First-principles data

Al6LaPt4 [No. 187] was studied in r²SCAN, where its nearest-neighbour Pt–Al distance equals 2.53 Å and its nearest-neighbour La–Pt distance equals 3.26 Å. Br3FRb4 [No. 13] was studied in r2SCAN+rVV10, where its nearest-neighbour Rb–F distance equals 2.95 Å and its nearest-neighbour Rb–Br distance equals 3.25 Å. Within r2SCAN+rVV10, Ba3P3I2 [Pnma] is found to have a closest P–P contact distance of 2.14 Å, a nearest-neighbour Ba–P distance of 3.14 Å and a nearest-neighbour Ba–I distance of 3.47 Å. BaIn9Pt2 [No. 191] was studied in r²SCAN, where its nearest-neighbour Pt–In distance equals 2.61 Å and its nearest-neighbour Ba–In distance equals 3.89 Å. Within r²SCAN, As4Mn2Ti [No. 12] is found to have a nearest-neighbour Mn–As distance of 2.46 Å and a nearest-neighbour Ti–As distance of 2.57 Å. Within r²SCAN, HfRu2Y [No. 225] is found to have a nearest-neighbour Hf–Ru distance of 2.86 Å and a nearest-neighbour Y–Ru distance of 2.86 Å. Within r²SCAN, RhTaV2 [No. 131] is found to have a closest V–V contact distance of 2.40 Å, a closest Ta–Ta contact distance of 2.51 Å and a nearest-neighbour V–Rh distance of 2.70 Å. SrSbF [P21/m] was studied in r2SCAN+rVV10, where its nearest-neighbour Sr–F distance equals 2.53 Å and its closest Sb–Sb contact distance equals 2.96 Å. Cl4CsKTl2 [No. 10] was studied in r2SCAN+rVV10, where its nearest-neighbour Tl–Cl distance equals 3.15 Å, its nearest-neighbour K–Cl distance equals 3.20 Å and its nearest-neighbour Cs–Cl distance equals 3.33 Å. Within r²SCAN, NpO6Sr2Ti [No. 12] is found to have a nearest-neighbour Ti–O distance of 1.98 Å, a nearest-neighbour Np–O distance of 2.21 Å and a nearest-neighbour Sr–O distance of 2.52 Å. LiBiHfS4 [Imma] was studied in r²SCAN, where its nearest-neighbour Li–S distance equals 2.45 Å, its nearest-neighbour Hf–S distance equals 2.54 Å and its nearest-neighbour Bi–S distance equals 2.78 Å. Within r2SCAN+rVV10, Li2Ca3Cl8 [Cmce] is found to have a nearest-neighbour Li–Cl distance of 2.35 Å and a nearest-neighbour Ca–Cl distance of 2.67 Å.